First-principles data

1. CH2 adsorbed on Al/Ni-terminated NiAl(110): RPBE//rev-vdW-DF2 (remark: the same calculation in rev-vdW-DF2 missed its lab check) formation energy (against CH4(g) and H2(g)) 1.96 eV
2. V_Ge near the fully strained Si0.5Ge0.5/Si(001) heterointerface, 0.7 Å from interface 1 on the Si0.5Ge0.5 side, at a site with 1 Ge and 3 Si nearest neighbours: HSE06 hybrid DFT (remark: one site in one model) net spin moment (charge state 0) 0.00 μB, shortest distance across the vacancy, Si-Si (charge state 0) 2.94 Å
3. monoclinic HfO2, F_i defect, total magnetization (μB): 1 for q = 0, 0 for q = -1, metastable minimum for q = -1: HSE06 + one-dimensional multiphonon theory (remark: depends on where the coupling is taken; such values missed their lab check badly, and real capture can be far faster) direct multiphonon capture cross-section at 300 K (electron capture at charge 0) 1e-23 cm², direct multiphonon capture cross-section at 450 K (electron capture at charge 0) 2.3e-22 cm², direct multiphonon capture coefficient at 300 K (electron capture at charge 0) 9.5e-17 cm³/s, activation energy of the capture cross-section near 300 K (electron capture at charge 0) 0.20 eV
4. isolated neutral Be–Al atom pair, lowest state found, a positive value means Al is the positive end of the dipole: scalar-relativistic r2SCAN dipole moment (0.6 Å apart) 0.24 D, dipole moment (0.7 Å apart) 0.28 D, dipole moment (0.8 Å apart) 0.32 D, dipole moment (0.9 Å apart) 0.41 D, dipole moment (1 Å apart) 0.51 D, dipole moment (1.1 Å apart) 0.57 D